Computed values

Crystal & Space group & Case & Theory & Remark & Electron effective mass [m_0] \\
\hline
HfTi₃O₈ & Cmmm & (010) in-plane biaxial strain of +1.5% & GGA-PBE & doubtful & 1.12 \\
Cu2InGaO4 & P-3m1 & at 6 GPa & GGA-PBEsol & - & 0.48 \\
GeSi₁₁ & R3 & - & optB88-vdW & - & 0.28 \\
HfSiO₄ & P-42₁m & under 2.5 GPa pressure & GGA-PBE & - & 1.56 \\
GeSi₇ & R3m & (0001) in-plane biaxial strain of -0.8% & GGA-PBEsol & - & 0.26 \\
CsCl-type CsAu & - & under 2 GPa pressure & GGA-PBE & - & 0.23 \\
GeSi₂O₆ & C222 & (010) in-plane biaxial strain of +0.8% & PBEsol+D3(BJ) & - & 0.58 \\
HfZrO₄ & I4₁/a & (001) in-plane biaxial strain of +1% & GGA-PBE & - & 0.82 \\